Calculated properties

HSE06 with spin-orbit coupling run on tetragonal AgAlGeSe4 (No. 82) finished: VB-edge spin splitting Δ_v from HSE06 = 27 meV, valley splitting at the valence band maximum (HSE06) = 27 meV